DFT results

rev-vdW-DF2 predicts that the elementary step CH₂CHCCH₂* + O* → CH₂CHCCH* + OH* on Ir(211) (remark: a much lower path may exist) has a transition-state C–H bond length for the bond being broken of 1.30 Å, a d(H–O) at the transition state for the incipient bond of 1.30 Å, a ν_imag of the transition state (magnitude, slab frozen) of 1157 1/cm, a net QTAIM charge on the adsorbate in the transition state of -0.91 e and a zero-point energy correction to the forward activation energy of -0.18 eV.
rev-vdW-DF2 predicts that the reaction CH* → C* + H* on Mo(110) has a transition-state C–H bond length for the bond being broken of 1.53 Å, a ν_imag of the transition state (magnitude, slab frozen) of 977 1/cm, a net QTAIM charge on the adsorbate in the transition state of -1.29 e and a zero-point energy correction to the forward activation energy of -0.12 eV.
rev-vdW-DF2 gives the reaction C6H6* + O* → cyclo[CCHCHCHCHCH]* + OH* on Rh(111) a transition-state C–H bond length for the bond being broken of 1.45 Å, a d(H–O) at the transition state for the incipient bond of 1.25 Å, a ν_imag of the transition state (magnitude, slab frozen) of 1663 1/cm, a net QTAIM charge on the adsorbate in the transition state of -0.80 e and a zero-point energy correction to the forward activation energy of -0.16 eV.
rev-vdW-DF2 predicts that cyclo[CH(O)CH₂CH₂CHCHCH]* + O* → cyclo[CCHCH(O)CH₂CH₂CH]* + OH* on Ru(0001) has a transition-state C–H bond length for the bond being broken of 1.54 Å, a d(H–O) at the transition state for the incipient bond of 1.25 Å, a ν_imag of the transition state (magnitude, slab frozen) of 1531 1/cm, a net QTAIM charge on the adsorbate in the transition state of -1.52 e and a zero-point energy correction to the forward activation energy of -0.16 eV.
rev-vdW-DF2 gives the reaction EtCpH* → (EtCp)* + H* on Al-terminated RuAl(100) (EtCpH: 1-ethylcyclopentadiene) a transition-state C–H bond length for the bond being broken of 1.69 Å, a ν_imag of the transition state (magnitude, slab frozen) of 628 1/cm, a net QTAIM charge on the adsorbate in the transition state of -1.56 e and a zero-point energy correction to the forward activation energy of -0.12 eV.
rev-vdW-DF2 gives CH₃CH₂CH₃* → CH₃CH₂CH₂* + H* on the Si/Ti-terminated C54-TiSi₂(131) surface (lattice parameters a < b < c) (remark: the barrier may be too low, as DFT didn't follow the whole path) a transition-state C–H bond length for the bond being broken of 1.78 Å, a ν_imag of the transition state (magnitude, slab frozen) of 187 1/cm, a net QTAIM charge on the adsorbate in the transition state of -0.68 e and a zero-point energy correction to the forward activation energy of -0.17 eV.
rev-vdW-DF2 predicts that the elementary step *HCN → *CN + *H over Sc/Si-terminated ScSi(010) (lattice parameters ordered c < a < b) (remark: the program warned about an electronic state) has a transition-state C–H bond length for the bond being broken of 1.42 Å, a ν_imag of the transition state (magnitude, slab frozen) of 662 1/cm, a net QTAIM charge on the adsorbate in the transition state of -1.24 e and a zero-point energy correction to the forward activation energy of -0.16 eV.
rev-vdW-DF2 gives the reaction CH2CH* → CH2C* + H* on Si-terminated CoSi2(111) a transition-state C–H bond length for the bond being broken of 1.64 Å, a ν_imag of the transition state (magnitude, slab frozen) of 577 1/cm, a net QTAIM charge on the adsorbate in the transition state of -1.01 e and a zero-point energy correction to the forward activation energy of -0.17 eV.